Relaxed structures from a DFT study of these cases:
- rutile TiO2 with 1 In for Ti and 1 P for Ti in 16 formula units; lowest arrangement found, stress-free
- anatase TiO2 with 1 In for Ti and 1 P for Ti in 16 formula units; lowest arrangement found, stress-free
- α-PbO2-type TiO2 with 1 In for Ti and 1 P for Ti in 16 formula units; lowest arrangement found, stress-free

They can include metastable forms, forms that only their symmetry keeps from distorting, and reference structures, such as a clean host or a free molecule. Many lattices were held, and may come from another functional. Learned potentials proposed many of the starting structures, and made any amorphous part.

A crystal, started in the rutile structure (1 In, 32 O, 1 P and 14 Ti atoms), loosely relaxed in PBEsol with the lattice free:
48
Lattice="4.6918 4.7405 5.9348 4.6502 4.6701 -5.8482 -4.6477 4.626 -5.8805" pbc="T T T"
O 0.868 8.521 -10.267
O -1.366 7.872 -8.792
Ti 0.025 9.205 -8.697
Ti -2.269 6.911 -7.403
Ti 2.394 6.941 -7.308
O 0.948 8.421 -7.299
O -1.379 7.897 -5.855
O 1.487 5.879 -5.773
Ti -0.029 9.26 -5.788
O 1.49 10.779 -5.826
O 3.315 12.589 -5.826
O 2.992 7.625 -5.471
P 2.43 6.418 -4.645
Ti -2.338 6.916 -4.454
O 0.893 3.693 -4.367
O -0.907 5.511 -4.397
O 3.675 5.514 -4.424
O 0.857 8.517 -4.394
O 5.66 8.525 -4.377
O 3.871 10.319 -4.379
O 1.647 6.309 -3.301
Ti 0.025 9.276 -2.985
Ti 4.74 9.396 -2.973
Ti -0.075 4.558 -2.925
O 6.087 6.156 -2.905
O -1.352 7.905 -2.911
O 1.523 10.773 -2.88
O -1.368 3.269 -2.774
O 3.44 8.087 -2.783
O 6.091 10.793 -2.629
Ti 2.545 7.112 -1.639
O 0.949 3.785 -1.474
O -0.851 5.569 -1.476
O 3.757 5.619 -1.509
Ti 6.955 7.094 -1.482
O 0.975 8.432 -1.462
O 5.661 8.472 -1.389
O 3.83 10.335 -1.352
O 1.449 6.128 -0.179
Ti 0.224 4.871 -0.051
O 3.329 7.973 -0.111
Ti 0.077 9.231 -0.069
O 1.438 1.457 0.013
Ti 4.614 9.294 0.028
O 3.797 5.608 1.513
Ti 6.972 7.027 1.459
In 2.32 7.06 1.5
O 3.821 5.677 4.497

A crystal, started in the rutile structure (InTi14PO32), loosely relaxed in PBEsol with the lattice free:
{"group": "Fmm2", "cell": {"a": 12.917, "b": 12.976, "c": 11.796}, "sites": [["In", "4a", 0, 0, 0.9964], ["O", "8c", 0, 0.1378, 0.7451], ["O", "8c", 0, 0.1498, 0.4985], ["O", "8c", 0, 0.1567, 0.2487], ["O", "8c", 0, 0.1602, 0.0025], ["O", "8d", 0.0905, 0, 0.6366], ["O", "8d", 0.093, 0, 0.8468], ["O", "8d", 0.0989, 0, 0.3777], ["O", "8d", 0.1038, 0, 0.1379], ["O", "16e", 0.152, 0.2495, 0.3745], ["O", "16e", 0.1527, 0.247, 0.624], ["O", "16e", 0.2462, 0.0967, 0.9985], ["O", "16e", 0.2497, 0.0987, 0.2497], ["P", "4a", 0, 0, 0.7418], ["Ti", "4a", 0, 0, 0.2499], ["Ti", "4a", 0, 0, 0.4938], ["Ti", "8b", 0.25, 0.25, 0.0007], ["Ti", "8b", 0.25, 0.25, 0.2504], ["Ti", "8c", 0, 0.2447, 0.6325], ["Ti", "8c", 0, 0.2482, 0.3834], ["Ti", "8d", 0.2428, 0, 0.8688], ["Ti", "8d", 0.2493, 0, 0.6224]]}

A crystal, started in the rutile structure (1 In, 32 O, 1 P and 14 Ti atoms), loosely relaxed in PBEsol with the lattice free:
48
Lattice="4.6488 4.6654 5.8428 4.695 4.749 -5.9438 -4.5982 4.6982 -5.9076" pbc="T T T"
O 1.093 8.488 -10.212
O -1.329 7.975 -8.816
Ti 2.458 7.101 -7.438
O 1.056 8.464 -7.343
Ti 0.13 9.395 -5.969
Ti 4.686 9.43 -5.969
Ti 0.179 4.872 -5.884
O 1.508 6.166 -5.863
O 3.266 12.599 -5.909
In 4.651 4.808 -5.84
O 3.292 7.935 -5.823
Ti 2.393 7.068 -4.452
Ti 2.402 11.696 -4.491
O 0.912 3.839 -4.389
O -0.834 5.628 -4.374
O 0.958 8.465 -4.364
O 5.578 8.494 -4.367
O 3.741 10.289 -4.394
O 3.676 5.718 -4.197
Ti 4.786 9.516 -3
O 6.122 10.865 -2.982
O -1.38 3.249 -2.931
Ti -0.118 4.559 -2.942
Ti 4.714 4.786 -2.861
O 6.113 6.173 -2.949
O 3.254 8.16 -2.877
O 1.699 6.426 -2.556
P 2.276 7.639 -1.773
O 1.06 8.588 -1.614
Ti 2.378 2.418 -1.501
Ti 7.014 7.118 -1.547
O 5.594 8.522 -1.458
O 0.909 3.809 -1.449
O 3.889 5.512 -1.435
O -0.917 5.554 -1.447
O 3.824 10.354 -1.437
O 3.011 7.742 -0.4
O 6.08 6.128 0.012
O 1.479 1.549 0.053
O 3.258 3.307 0.064
O 1.237 6.002 0.215
Ti 2.197 6.985 1.307
Ti 2.324 2.4 1.442
O 3.752 5.659 1.428
Ti 4.582 4.805 2.802
O 3.234 3.283 3.032
O 6.047 6.177 2.956
O 3.69 5.647 4.303

A crystal, started in the rutile structure (InTi14PO32), loosely relaxed in PBEsol with the lattice free:
{"group": "Cm", "cell": {"a": 11.766, "b": 12.949, "c": 8.764, "beta": 132.16}, "sites": [["In", "2a", 0.2493, 0, 0.4991], ["O", "2a", 0.007, 0, 0.2928], ["O", "2a", 0.0553, 0.5, 0.327], ["O", "2a", 0.2125, 0, 0.7064], ["O", "2a", 0.235, 0.5, 0.6858], ["O", "2a", 0.2709, 0.5, 0.3274], ["O", "2a", 0.2854, 0, 0.2927], ["O", "2a", 0.4498, 0.5, 0.6858], ["O", "2a", 0.4937, 0, 0.7064], ["O", "4b", 0.0047, 0.1522, 0.5027], ["O", "4b", 0.0052, 0.0975, 0.0107], ["O", "4b", 0.0289, 0.247, 0.808], ["O", "4b", 0.2243, 0.2532, 0.1991], ["O", "4b", 0.2507, 0.098, 0.0023], ["O", "4b", 0.2515, 0.402, 0.0032], ["O", "4b", 0.2517, 0.1647, 0.5034], ["O", "4b", 0.2518, 0.3631, 0.5053], ["O", "4b", 0.279, 0.2533, 0.8081], ["O", "4b", 0.4747, 0.2464, 0.1989], ["O", "4b", 0.4966, 0.0974, 0.9936], ["O", "4b", 0.498, 0.1522, 0.5027], ["P", "2a", 0.253, 0.5, 0.5067], ["Ti", "2a", 0.1196, 0.5, 0.9887], ["Ti", "2a", 0.1205, 0, 0.9909], ["Ti", "2a", 0.3695, 0, 0.9884], ["Ti", "2a", 0.3716, 0.5, 0.9915], ["Ti", "2a", 0.4891, 0.5, 0.4854], ["Ti", "2a", 0.4958, 0, 0.4853], ["Ti", "4b", 0.0049, 0.2501, 0.0052], ["Ti", "4b", 0.1313, 0.2569, 0.5046], ["Ti", "4b", 0.2542, 0.2501, 0.0036], ["Ti", "4b", 0.3828, 0.2547, 0.5048]]}

A crystal, started in the rutile structure (InTi14PO32), relaxed in PBEsol with the lattice free:
{"group": "Cm", "cell": {"a": 11.771, "b": 12.92, "c": 8.796, "beta": 131.76}, "sites": [["In", "2a", 0.0003, 0.5, 0.4931], ["O", "2a", 0.0817, 0.5, 0.1718], ["O", "2a", 0.0909, 0, 0.1827], ["O", "2a", 0.1411, 0, 0.7906], ["O", "2a", 0.1567, 0.5, 0.8121], ["O", "2a", 0.3362, 0, 0.1731], ["O", "2a", 0.3425, 0.5, 0.1934], ["O", "2a", 0.3943, 0, 0.7885], ["O", "2a", 0.3952, 0.5, 0.7886], ["O", "4b", 0.0917, 0.2543, 0.6846], ["O", "4b", 0.1149, 0.0989, 0.4912], ["O", "4b", 0.1187, 0.1528, 0.9901], ["O", "4b", 0.1214, 0.3471, 0.9946], ["O", "4b", 0.1456, 0.2514, 0.2958], ["O", "4b", 0.1553, 0.409, 0.5014], ["O", "4b", 0.3432, 0.2486, 0.6897], ["O", "4b", 0.3561, 0.1038, 0.4882], ["O", "4b", 0.3579, 0.4114, 0.5007], ["O", "4b", 0.3657, 0.1531, 0.9864], ["O", "4b", 0.3723, 0.3478, 0.9971], ["O", "4b", 0.3989, 0.2468, 0.2991], ["P", "2a", 0.2778, 0.5, 0.5441], ["Ti", "2a", 0.0042, 0, 0.5047], ["Ti", "2a", 0.1183, 0.5, 0.9968], ["Ti", "2a", 0.1264, 0, 0.9997], ["Ti", "2a", 0.2417, 0, 0.4894], ["Ti", "2a", 0.369, 0.5, 0.0077], ["Ti", "2a", 0.3736, 0, 0.9891], ["Ti", "4b", 0.0004, 0.25, 0.0022], ["Ti", "4b", 0.132, 0.2557, 0.502], ["Ti", "4b", 0.2499, 0.2499, 0.0009], ["Ti", "4b", 0.3751, 0.2486, 0.4957]]}

A crystal, started in the rutile structure (InTi14PO32), relaxed in r2SCAN+rVV10 with the lattice free:
{"group": "Cm", "cell": {"a": 11.807, "b": 12.895, "c": 8.799, "beta": 131.93}, "sites": [["In", "2a", 0.0016, 0.5, 0.4942], ["O", "2a", 0.082, 0.5, 0.1718], ["O", "2a", 0.0916, 0, 0.1838], ["O", "2a", 0.1414, 0, 0.791], ["O", "2a", 0.1572, 0.5, 0.8127], ["O", "2a", 0.337, 0, 0.1742], ["O", "2a", 0.3432, 0.5, 0.1946], ["O", "2a", 0.3944, 0, 0.7888], ["O", "2a", 0.3954, 0.5, 0.7891], ["O", "4b", 0.0922, 0.2544, 0.6854], ["O", "4b", 0.1151, 0.099, 0.4916], ["O", "4b", 0.119, 0.1526, 0.9902], ["O", "4b", 0.122, 0.3471, 0.9954], ["O", "4b", 0.1461, 0.2511, 0.296], ["O", "4b", 0.156, 0.4092, 0.5021], ["O", "4b", 0.3436, 0.2483, 0.6905], ["O", "4b", 0.3573, 0.1033, 0.4888], ["O", "4b", 0.3578, 0.4116, 0.5016], ["O", "4b", 0.3662, 0.153, 0.987], ["O", "4b", 0.3727, 0.3479, 0.9973], ["O", "4b", 0.3997, 0.2464, 0.2997], ["P", "2a", 0.2783, 0.5, 0.5458], ["Ti", "2a", 0.0027, 0, 0.5051], ["Ti", "2a", 0.1189, 0.5, 0.9978], ["Ti", "2a", 0.1274, 0, 0.0014], ["Ti", "2a", 0.2418, 0, 0.4907], ["Ti", "2a", 0.3694, 0.5, 0.0081], ["Ti", "2a", 0.3742, 0, 0.9903], ["Ti", "4b", 0.1295, 0.2551, 0.4988], ["Ti", "4b", 0.2476, 0.25, 0.9968], ["Ti", "4b", 0.373, 0.2477, 0.4938], ["Ti", "4b", 0.498, 0.25, 0.9979]]}

A crystal, started in the rutile structure (InTi14PO32), relaxed in LDA with the lattice free:
{"group": "Cm", "cell": {"a": 11.691, "b": 12.807, "c": 8.717, "beta": 131.99}, "sites": [["In", "2a", 0.0005, 0.5, 0.4955], ["O", "2a", 0.0876, 0.5, 0.1821], ["O", "2a", 0.0921, 0, 0.1845], ["O", "2a", 0.143, 0, 0.7928], ["O", "2a", 0.1568, 0.5, 0.8138], ["O", "2a", 0.3375, 0, 0.1759], ["O", "2a", 0.3448, 0.5, 0.1961], ["O", "2a", 0.394, 0.5, 0.7866], ["O", "2a", 0.3968, 0, 0.7934], ["O", "4b", 0.0928, 0.254, 0.687], ["O", "4b", 0.1161, 0.0994, 0.493], ["O", "4b", 0.1196, 0.1524, 0.9909], ["O", "4b", 0.1229, 0.3474, 0.9971], ["O", "4b", 0.1464, 0.2513, 0.2963], ["O", "4b", 0.1539, 0.4083, 0.5008], ["O", "4b", 0.3442, 0.2492, 0.6914], ["O", "4b", 0.3568, 0.1042, 0.4905], ["O", "4b", 0.3579, 0.4109, 0.5], ["O", "4b", 0.3671, 0.1526, 0.9883], ["O", "4b", 0.3731, 0.348, 0.998], ["O", "4b", 0.4002, 0.2465, 0.3002], ["P", "2a", 0.274, 0.5, 0.5375], ["Ti", "2a", 0.0046, 0, 0.504], ["Ti", "2a", 0.1209, 0.5, 0.0009], ["Ti", "2a", 0.1257, 0, 0.9984], ["Ti", "2a", 0.2437, 0, 0.492], ["Ti", "2a", 0.3706, 0.5, 0.0073], ["Ti", "2a", 0.376, 0, 0.9943], ["Ti", "4b", 0.1262, 0.2558, 0.4942], ["Ti", "4b", 0.2455, 0.25, 0.9923], ["Ti", "4b", 0.3716, 0.2499, 0.492], ["Ti", "4b", 0.4957, 0.2499, 0.9928]]}

A crystal, started in the columbite structure (1 In, 32 O, 1 P and 14 Ti atoms), loosely relaxed in PBEsol with the lattice free:
48
Lattice="4.6497 5.5961 0.0021 4.4732 -5.4496 0.1002 -0.1104 0.0879 -9.8579" pbc="T T T"
O 3.129 2.201 -9.356
O 3.095 -3.33 -9.342
O 3.341 -0.527 -9.296
O 7.898 -0.417 -9.344
Ti 4.446 1.086 -8.582
Ti 4.241 -4.523 -8.49
Ti 2.169 -1.711 -8.528
Ti 6.718 -1.593 -8.534
O 0.879 -0.576 -7.765
O 5.427 -0.476 -7.773
O 5.606 2.194 -7.656
O 5.516 -3.333 -7.499
O 3.311 3.666 -7.107
O 3.035 -2.113 -6.953
O 7.946 0.808 -6.858
O 3.103 1.071 -6.666
P 1.765 1.704 -6.253
Ti 4.481 4.609 -6.168
Ti 6.652 1.938 -6.065
In 4.456 -0.949 -6.005
O 0.964 0.673 -5.391
O 6.003 -2.405 -5.304
O 5.589 0.699 -5.157
O 5.757 3.51 -5.221
O 3.212 -3.383 -4.432
O 8.012 -0.543 -4.381
O 3.402 -0.629 -4.245
O 3.489 2.169 -4.144
Ti 2.2 -1.832 -3.626
Ti 4.395 -4.49 -3.485
Ti 6.955 -1.826 -3.533
Ti 4.584 0.942 -3.501
O 0.942 -0.673 -2.818
O 5.688 -3.411 -2.702
O 5.554 -0.714 -2.7
O 5.82 2.141 -2.708
O 3.219 -2.105 -1.923
O 3.503 0.656 -1.868
O 8.049 0.774 -1.931
O 3.326 3.466 -1.93
Ti 4.464 -0.969 -1.174
Ti 4.61 4.591 -1.213
Ti 2.188 1.783 -1.127
Ti 6.771 1.923 -1.109
O 0.99 0.624 -0.337
O 5.551 0.749 -0.257
O 5.789 3.477 -0.307
O 5.694 -2.065 -0.241

A crystal, started in the columbite structure (1 In, 32 O, 1 P and 14 Ti atoms), loosely relaxed in PBEsol with the lattice free:
48
Lattice="4.4949 5.4845 0.1098 4.5869 -5.5607 -0.0276 -0.089 -0.1231 -9.8931" pbc="T T T"
O 3.231 -3.521 -9.489
O 3.354 -0.811 -9.47
O 7.958 -0.785 -9.418
O 3.17 1.974 -9.434
Ti 4.52 -4.65 -8.764
Ti 2.019 -1.9 -8.735
Ti 4.271 0.71 -8.723
Ti 6.746 -1.928 -8.591
O 5.462 -0.844 -7.893
O 5.681 -3.547 -7.784
O 0.911 -0.741 -7.81
O 5.646 1.814 -7.82
O 3.354 0.536 -7.02
O 7.785 0.524 -7.003
O 3.213 3.339 -6.958
O 2.862 -2.55 -6.903
P 6.645 1.513 -6.626
In 4.353 -1.2 -6.15
Ti 2.241 1.774 -6.138
Ti 4.426 4.524 -5.985
O 5.831 0.963 -5.466
O 0.91 0.695 -5.386
O 5.873 -2.234 -5.246
O 5.591 3.582 -5.069
O 3.318 2.09 -4.503
O 3.462 -0.553 -4.394
O 7.97 -0.62 -4.43
O 3.443 -3.242 -4.324
Ti 4.493 -4.526 -3.778
Ti 6.762 -1.861 -3.686
Ti 2.248 -1.803 -3.691
Ti 4.486 0.985 -3.606
O 5.568 -0.665 -2.87
O 5.814 -3.448 -2.824
O 1.041 -0.62 -2.789
O 5.759 2.082 -2.748
O 3.276 -2.058 -1.956
O 3.523 0.713 -2.04
O 3.27 3.424 -1.991
O 8.02 0.624 -1.944
Ti 4.594 -0.998 -1.237
Ti 2.246 1.877 -1.24
Ti 4.46 4.602 -1.196
Ti 6.808 1.779 -1.148
O 5.785 -2.12 -0.392
O 5.533 0.629 -0.365
O 1.04 0.7 -0.371
O 5.662 3.386 -0.255

A crystal, started in the columbite structure (1 In, 32 O, 1 P and 14 Ti atoms), loosely relaxed in PBEsol with the lattice free:
48
Lattice="4.5671 5.5471 -0.0238 4.582 -5.5595 -0.0373 0.0663 -0.012 -9.7768" pbc="T T T"
O 3.223 -3.537 -9.742
O 8.164 -0.741 -9.464
O 3.598 -0.711 -9.357
O 3.369 2.063 -9.336
Ti 4.656 -4.684 -8.616
Ti 6.943 -1.836 -8.614
Ti 2.348 -1.748 -8.47
Ti 4.551 0.953 -8.439
O 5.805 -3.497 -7.809
O 5.65 -0.702 -7.784
O 5.862 2.111 -7.769
O 1.076 -0.655 -7.741
O 8.128 0.611 -7.063
O 3.39 -2.177 -6.994
O 3.365 3.393 -6.965
O 3.539 0.614 -6.929
Ti 6.942 1.718 -6.174
Ti 4.684 -1.025 -6.15
Ti 2.282 1.775 -6.077
Ti 4.609 4.464 -6.058
O 5.737 0.546 -5.436
O 5.827 -2.2 -5.335
O 1.07 0.57 -5.329
O 5.825 3.309 -5.262
O 3.562 -0.745 -4.585
O 8.139 -0.732 -4.587
O 3.287 2.145 -4.569
O 3.357 -3.507 -4.508
Ti 4.636 -4.655 -3.708
Ti 2.46 -1.853 -3.668
Ti 6.905 -1.878 -3.682
In 4.711 0.962 -3.634
O 5.859 -3.507 -2.889
O 1.132 -0.772 -2.87
O 5.764 -0.736 -2.798
O 6.184 2.048 -2.412
O 3.553 -2.006 -2.166
O 8.229 0.48 -2.217
O 3.382 3.311 -2.078
O 3.525 0.625 -1.91
Ti 4.488 4.696 -1.383
Ti 4.61 -1 -1.21
Ti 2.309 1.764 -1.224
P 6.417 1.981 -0.873
O 5.842 -2.159 -0.417
O 1.038 0.599 -0.387
O 5.629 0.739 -0.37
O 5.776 3.33 -0.372

A crystal, started in the columbite structure (1 In, 32 O, 1 P and 14 Ti atoms), relaxed in PBEsol with the lattice free:
48
Lattice="4.5343 5.5775 0.006 4.5666 -5.6042 -0.0183 0.0133 -0.0219 -9.7436" pbc="T T T"
O 3.453 -3.558 -9.372
O 8.071 -0.783 -9.333
O 3.311 2.067 -9.331
In 2.404 -1.833 -8.56
Ti 4.661 0.945 -8.551
Ti 4.581 -4.724 -8.525
Ti 6.879 -1.899 -8.462
O 5.82 -3.523 -7.716
O 5.589 -0.754 -7.731
O 0.992 -0.636 -7.616
O 5.753 2.04 -7.599
O 3.491 0.527 -6.968
O 8.045 0.572 -6.875
O 3.306 3.394 -6.897
O 3.419 -2.24 -6.766
Ti 2.29 1.679 -6.158
Ti 4.603 -1.058 -6.052
Ti 4.568 4.59 -6.067
Ti 6.853 1.711 -6.036
O 5.825 -2.2 -5.25
O 1.069 0.614 -5.246
O 5.612 0.58 -5.199
O 5.806 3.422 -5.229
O 3.367 2.077 -4.503
O 3.34 -3.527 -4.438
O 3.561 -0.735 -4.412
O 8.072 -0.745 -4.447
Ti 7.008 -2.116 -3.744
Ti 2.263 -1.876 -3.683
Ti 4.572 -4.676 -3.637
Ti 4.583 0.829 -3.545
O 5.777 -3.495 -2.859
O 1.085 -0.73 -2.842
O 5.836 2.052 -2.839
O 5.369 -0.694 -2.399
O 3.36 0.8 -2.174
O 3.489 -2.227 -1.973
O 8.101 0.576 -2.046
O 3.275 3.447 -2.02
P 4.594 -1.402 -1.232
Ti 6.868 1.728 -1.222
Ti 2.27 1.764 -1.183
Ti 4.563 4.546 -1.199
O 5.684 -2.229 -0.474
O 5.77 3.386 -0.531
O 1.071 0.559 -0.349
O 5.793 0.758 -0.23
O 3.812 -0.674 -0.073

A crystal, started in the columbite structure (1 In, 32 O, 1 P and 14 Ti atoms), loosely relaxed in r2SCAN+rVV10 with the lattice free:
48
Lattice="4.5368 5.5799 0.0054 4.5528 -5.5933 -0.0124 0.0077 -0.0163 -9.7453" pbc="T T T"
O 3.44 -3.539 -9.366
O 8.052 -0.764 -9.331
O 3.308 2.075 -9.335
In 2.407 -1.805 -8.563
Ti 4.663 0.954 -8.552
Ti 4.565 -4.702 -8.515
Ti 6.867 -1.888 -8.466
O 5.798 -3.505 -7.705
O 5.575 -0.74 -7.732
O 0.986 -0.632 -7.612
O 5.745 2.06 -7.606
O 3.478 0.535 -6.973
O 8.023 0.583 -6.873
O 3.303 3.396 -6.901
O 3.408 -2.231 -6.77
Ti 4.588 -1.048 -6.052
Ti 2.284 1.691 -6.144
Ti 4.561 4.592 -6.073
Ti 6.836 1.73 -6.036
O 5.802 -2.193 -5.241
O 1.065 0.611 -5.244
O 5.605 0.586 -5.197
O 5.794 3.425 -5.224
O 3.355 2.102 -4.493
O 3.329 -3.511 -4.435
O 3.544 -0.716 -4.418
O 8.043 -0.725 -4.44
Ti 6.964 -2.056 -3.715
Ti 2.263 -1.864 -3.684
Ti 4.559 -4.66 -3.629
Ti 4.564 0.871 -3.554
O 5.763 -3.488 -2.848
O 1.082 -0.724 -2.836
O 5.823 2.063 -2.831
O 5.377 -0.71 -2.41
O 3.362 0.781 -2.17
O 3.491 -2.219 -1.975
O 8.088 0.584 -2.039
O 3.284 3.433 -2.019
P 4.595 -1.401 -1.242
Ti 6.86 1.742 -1.213
Ti 2.275 1.752 -1.185
Ti 4.565 4.545 -1.198
O 5.672 -2.225 -0.478
O 5.772 3.39 -0.519
O 1.081 0.549 -0.339
O 5.793 0.756 -0.235
O 3.818 -0.676 -0.089

A crystal, started in the columbite structure (1 In, 32 O, 1 P and 14 Ti atoms), loosely relaxed in LDA with the lattice free:
48
Lattice="4.5067 5.5197 0.0028 4.512 -5.5243 0.0006 -0.0034 -0.0026 -9.6547" pbc="T T T"
O 3.4 -3.491 -9.285
O 7.986 -0.739 -9.229
O 3.271 2.06 -9.243
In 2.379 -1.78 -8.483
Ti 4.611 0.944 -8.466
Ti 4.52 -4.637 -8.419
Ti 6.801 -1.864 -8.382
O 5.52 -0.717 -7.655
O 5.745 -3.449 -7.619
O 0.971 -0.62 -7.544
O 5.699 2.045 -7.535
O 3.451 0.551 -6.894
O 7.963 0.591 -6.797
O 3.269 3.37 -6.828
O 3.369 -2.197 -6.697
Ti 2.261 1.711 -6.061
Ti 4.543 -1.008 -5.994
Ti 6.78 1.739 -5.978
Ti 4.521 4.552 -6.013
O 5.747 -2.154 -5.179
O 1.045 0.613 -5.194
O 5.748 3.396 -5.177
O 5.555 0.592 -5.149
O 3.293 -3.459 -4.382
O 3.508 -0.685 -4.375
O 7.963 -0.697 -4.377
O 3.3 2.11 -4.431
Ti 4.521 -4.604 -3.582
Ti 6.829 -1.933 -3.614
Ti 2.252 -1.838 -3.64
Ti 4.493 0.928 -3.561
O 5.721 -3.444 -2.799
O 1.061 -0.707 -2.814
O 5.779 2.055 -2.808
O 5.377 -0.73 -2.434
O 3.358 0.729 -2.139
O 3.458 -2.182 -1.962
O 8.025 0.578 -2.008
O 3.265 3.38 -1.998
P 4.572 -1.368 -1.234
Ti 2.27 1.72 -1.18
Ti 6.796 1.727 -1.204
Ti 4.53 4.503 -1.186
O 5.643 -2.196 -0.459
O 5.734 3.345 -0.521
O 1.074 0.538 -0.341
O 5.745 0.718 -0.242
O 3.789 -0.66 -0.065
